DFT results

Task: estimate the PBEsol+D3 result for CsRb2As (Fm-3m, #225) (remark: without LO-TO splitting).
Answer: highest phonon wavenumber at q = 0 (without LO–TO splitting) 89 1/cm

Task: estimate the EAM (force field) result for Ta2W2Mo (I4mm, #107) (uniaxial strain ∥ [100]: +2%) (remark: without LO-TO splitting).
Answer: highest phonon wavenumber at q = 0 (without LO–TO splitting) 201 1/cm

Q: What does LDA give for GaTeH (P-1, #2) (remark: without LO-TO splitting)?
A: The highest phonon wavenumber at q = 0 (without LO–TO splitting) is 3998 1/cm.

Q: What does GGA-PBEsol give for InGa2N2As (P3m1, #156) (under 10 GPa pressure) (remark: without LO-TO splitting)?
A: The highest phonon wavenumber at q = 0 (without LO–TO splitting) is 676 1/cm.